First-principles data

Crystal  Case  Method  Remark  Result
amorphous InZnO_x (In/Zn = 1/5)  O atom (bonded to 4 Zn; 3.62 Å from the defect) at interstitial H (charge -1; as H on metal; nearest metals Zn at 1.7 Å, In at 1.9 Å, In at 2.8 Å, Zn at 2.8 Å and Zn at 2.9 Å)  HSE06 on r²SCAN geometries  such values missed their lab check; a learned potential made the glass; usually not the lowest form at this charge; the sign means little, as η is near 1  C_Q(¹⁷O) 0.65 MHz
amorphous InGaO_x (In/Ga = 1/5)  O atom (bonded to 2 Ga; to 3 Ga without the defect; 3.04 Å from the defect) at interstitial H (charge +1; as a hydroxyl; nearest metals Ga at 2.3 Å, Ga at 2.5 Å, Ga at 2.5 Å, Ga at 2.7 Å and Ga at 3.2 Å)  r²SCAN  such values missed their lab check; a learned potential made the glass  C_Q(¹⁷O) -5.64 MHz; asymmetry parameter η of the electric field gradient tensor 0.64